{"formula": "low-cristobalite SiO2(101) (single-silanol coverage: 4.9 nm⁻²)", "case": "band of the antisymmetric deformation of CH3 bonded to Hf (mixed with the bend of CH bonded to two C and Hf; 2 modes per cell) at the reacting site after the step O-H* + Hf(MeCp)2Me(OMe) → O-Hf(MeCp)Me(OMe)* + MeCpH, 1.6 nm² supercell", "xc": "PBEsol", "remark": "such values missed their lab check in r2SCAN+rVV10; the product may have lower forms", "intensity-weighted harmonic frequency ΣI_iω_i/ΣI_i [cm-1]": 1352}
{"formula": "rutile SnO2", "sg": "P42/mnm", "case": "N on O's site next to Zn on Sn's site, charge +2, C1 symmetry, local vibrational mode: the highest of 2 found about its light atoms", "xc": "RPBE at r²SCAN's lattice", "remark": "its lab check passed, but had no case like this", "ω_harm [cm-1]": 993}
{"formula": "amorphous InGaZnO4 with a surface OH density of 6.9 nm⁻²", "case": "loss peak (mostly the Si-H stretch of SiH2 bonded to N and O; the lower in wavenumber of 2 such) in the infrared difference spectrum (after less before, reacting groups only, field normal to the surface, 20 cm-1 line width) of the step O-SiH2(NHtBu)* + H2O → O-SiH2(OH)* + tBuNH2 (earlier: SiH2(NHtBu)2 binds at O-H and loses NHtBu as tBuNH2), 1.2 nm² supercell", "xc": "r²SCAN+rVV10", "remark": "such values missed their lab check in r2SCAN+rVV10; one small patch, and a learned potential made the glass; the product may have lower forms", "harmonic vibrational wavenumber ν̃ [cm-1]": 2155}
{"formula": "bare Rh(111)", "case": "band of the antisymmetric N-C stretch of CH3 bonded to N (mixed with the rock of CH3 bonded to N; the lower in wavenumber of 2 such; one mode per cell) at the reacting site after the step SiMe3(NMe2) → SiMe3* + NMe2*, 1.0 nm² cell", "xc": "rev-vdW-DF2", "remark": "such values missed their lab check in r2SCAN+rVV10; the product may have lower forms", "harmonic vibrational wavenumber ν̃ [cm-1]": 989}
{"formula": "4H-silicon carbide", "case": "O-on-C substitution neighboring an O-on-C substitution, 4H polytype, charge -1, C1 symmetry, further mode above the host's phonon bands: the only one, largest on a C with 4 Si as neighbours", "xc": "r²SCAN", "ω_harm [cm-1]": 995}
{"formula": "Ru(0001) with 0.25 ML of O in hcp hollows, (2×2)", "case": "band of the antisymmetric deformation of CH3 bonded to Ru (mixed with the antisymmetric deformation of CH3 bonded to In; 2 modes per cell) at the reacting site after the step InMe3 → InMe2* + Me*, 1.0 nm² supercell", "xc": "rev-vdW-DF2", "remark": "such values missed their lab check in r2SCAN+rVV10; the product may have lower forms", "intensity-weighted harmonic frequency ΣI_iω_i/ΣI_i [cm-1]": 1381}
{"formula": "HfO2", "sg": "Pca21", "case": "Sc on Hf's site next to interstitial H, charge 0, C1 symmetry, local vibrational mode: the 3rd highest of 3, a bend or wag of H across its bond to O", "xc": "PBEsol at r²SCAN's lattice", "remark": "may lie within the host's longitudinal optical band", "ω_harm [cm-1]": 769}
{"formula": "β-Si3N4(0001) (NH2: 6.0 nm⁻², NH: 6.0 nm⁻²)", "case": "band of the antisymmetric Si-N stretch of N bonded to Hf and two Si (one mode per cell) at the reacting site after the step N-HfCl(NH2)2* + NH3 → N-Hf(NH2)3* + HCl (earlier: HfCl4 binds at N-H and loses Cl as HCl, then NH3 replaces the grafted group's Cl with NH2, releasing HCl (twice)), 1.5 nm² supercell", "xc": "PBEsol", "remark": "such values missed their lab check in r2SCAN+rVV10; the product may have lower forms", "harmonic vibrational wavenumber ν̃ [cm-1]": 1028}
{"formula": "wurtzite gallium nitride", "case": "N self-interstitial neighboring the N self-interstitial, charge 0, C1 symmetry, local vibrational mode: the 3rd highest of 7 found about its light atoms", "xc": "HSE06 at r²SCAN's lattice", "ω_harm [cm-1]": 1013}
{"formula": "NH2/H-terminated AlN(10-10) (one NH2 on each surface Al, one H on each surface N)", "case": "band of the less bonded N-H stretch of hydrogen-bonded NH2 bonded to Al (one mode per cell) at the reacting site after the step N-H* + HfCl4 → N-HfCl3* + HCl, 0.9 nm² supercell", "xc": "HSE06-D3(BJ)", "remark": "the product may have lower forms", "harmonic vibrational wavenumber ν̃ [cm-1]": 3621}
{"formula": "Si(100)-(2×1)-H phase with all dimers doubly occupied as H–Si–Si–H", "case": "band of the symmetric C-H stretch of CH2 bonded to C and N (3 modes per cell) at the reacting site after the step Si-H* + Hf(NEt2)4 → Si-Hf(NEt2)3* + HNEt2, 1.2 nm² supercell", "xc": "PBEsol", "remark": "the product may have lower forms", "intensity-weighted harmonic frequency ΣI_iω_i/ΣI_i [cm-1]": 2857}
{"formula": "zinc blende aluminum arsenide", "case": "Si-on-Al substitution neighboring a Si-on-Al substitution, charge 0, Cs symmetry, local vibrational mode: the highest of 6 found about its light atoms", "xc": "RPBE at r²SCAN's lattice", "remark": "the defect has a further local mode, which wasn't calculated; may lie within the host's longitudinal optical band", "ω_harm (64-site cell, 1 k-point) [cm-1]": 404}
{"formula": "otherwise clean Si0.75Ge0.25(001)-2×1", "case": "loss peak (mostly the Si-H stretch of SiH bonded to three Si) in the infrared difference spectrum (after less before, reacting groups only, field normal to the surface, 20 cm-1 line width) of the step H* + H* → H2(g) (at the two atoms of one dimer (Si-H and Si-H)), 2.4 nm² supercell", "xc": "r²SCAN+rVV10", "remark": "the product may have lower forms", "harmonic vibrational wavenumber ν̃ [cm-1]": 2168}
{"formula": "molybdenite (molybdenum disulfide)", "sg": "P6_3/mmc, hexagonal", "case": "W-on-Mo substitution neighboring a N-on-S substitution, 2H polytype, at the measured lattice, charge -1, Cs symmetry, local vibrational mode: the 2nd highest of 4", "xc": "PBEsol", "ω_harm [cm-1]": 560}
{"formula": "Si0.5Ge0.5(100) with every dimer's Si capped by OH and its Ge by H, the OH groups on alternate sides of the row", "case": "band of the bend of OH bonded to Si (mixed with the Si-O stretch of OH bonded to Si; motion of the slab's own bonds; one mode per cell) at the reacting site before the step O-H* + SiMe3(NMe2) → O-SiMe3* + HNMe2, 1.2 nm² supercell", "xc": "r²SCAN+rVV10", "remark": "one random arrangement of the alloy", "harmonic vibrational wavenumber ν̃ [cm-1]": 886}
{"formula": "β-Ga2O3", "sg": "C2/m", "case": "Zr on Ga's site next to interstitial H, charge 0, at a 6-fold site of Ga, Cs symmetry, local vibrational mode: the 2nd highest of 3", "xc": "RPBE at r²SCAN's lattice", "ω_harm (80-site cell, 1 k-point) [cm-1]": 1313}
{"formula": "2H-WS2", "sg": "P63/mmc", "case": "C on S's site next to a vacancy of W, 2H polytype, at the measured lattice, charge -2, C1 symmetry, local vibrational mode: the highest of 4", "xc": "RPBE", "ω_harm [cm-1]": 761}
{"formula": "Ir(111) with no preadsorbed species", "case": "band of the symmetric Ir-N stretch of N bonded to two C and two Ir (mixed with the skeletal bend at Si bonded to three C and Ir; one mode per cell) at the reacting site before the step SiMe3* → SiMe2* + Me* (earlier: SiMe3(NMe2) dissociates at its bond to NMe2), 1.0 nm² supercell", "xc": "PBEsol", "remark": "such values missed their lab check in r2SCAN+rVV10", "harmonic vibrational wavenumber ν̃ [cm-1]": 312}
{"formula": "CuAu-I ordered GaInAs2", "sg": "P-4m2, tetragonal", "case": "In vacancy neighboring a Si-on-Ga substitution, In and Ga in alternate (001) planes (the real alloy is mostly random), charge 0, C1 symmetry, local vibrational mode: the highest of 3", "xc": "RPBE at r²SCAN's lattice", "ω_harm (64-site cell, 1 k-point) [cm-1]": 355}
{"formula": "hexagonal lanthanum oxide", "case": "H interstitial defect neighboring a Si-on-La substitution, charge +2, C1 but nearly Cs symmetry, local vibrational mode: the highest of 7, mainly a stretch of O-H", "xc": "r²SCAN", "remark": "may depend on the cell's size and k-points", "ω_harm [cm-1]": 3561, "wavenumber ν̃ in the harmonic approximation for ²H on the defect's H site [cm-1]": 2591, "ω_harm (¹⁶O→¹⁸O, one O at 0.97 Å from defect H) [cm-1]": 3549}
{"formula": "bixbyite yttrium oxide", "case": "Si-on-Y substitution neighboring a F-on-O substitution, charge -2, C1 symmetry, local vibrational mode: the 2nd highest of 2 found about its light atoms, mainly a stretch of O-Si", "xc": "RPBE at r²SCAN's lattice", "remark": "its lab check passed, but had no case like this; the structure may be metastable in r2SCAN; may lie within the host's longitudinal optical band", "ω_harm [cm-1]": 617}
{"formula": "sinoite (disilicon dinitride oxide)", "case": "P-on-Si substitution neighboring a P-on-Si substitution, charge -2, C1 symmetry, local vibrational mode: the 2nd highest of 2, mostly of atoms other than the defect's P, in a phonon gap", "xc": "HSE06 at r²SCAN's lattice", "remark": "its lab check passed, but had no case like this", "ω_harm [cm-1]": 830}
{"formula": "Mo(110) with no preadsorbed species", "case": "band of the symmetric C-H stretch of CH2 bonded to C and Zn (one mode per cell) at the reacting site after the step ZnEt2 → ZnEt* + Et*, 1.1 nm² supercell", "xc": "PBEsol", "remark": "such values missed their lab check in r2SCAN+rVV10; the product may have lower forms", "harmonic vibrational wavenumber ν̃ [cm-1]": 2942}
{"formula": "wurtzite ZnO", "sg": "P63mc", "case": "Al on Zn's site next to Mg on Zn's site, charge +1, Cs symmetry, local vibrational mode: the 5th highest of 9, in a phonon gap", "xc": "r²SCAN", "remark": "its lab check passed, but had no case like this", "ω_harm [cm-1]": 335, "harmonic mode frequency ω (defect Mg as ²⁶Mg instead of ²⁴Mg) [cm-1]": 332, "ω_harm (¹⁶O→¹⁸O, one O at 1.79 Å from defect Al) [cm-1]": 331}